Simulation summary

- m-hafnia, (1 1 -1) surface plane, O termination above O and O: r²SCAN surface formation energy 1.26 J/m2
- CrCoY<sub>2</sub>O<sub>6</sub> (#14), (0 1 0) surface plane, 2 O termination above Y: r²SCAN+U surface formation energy 1.75 J/m2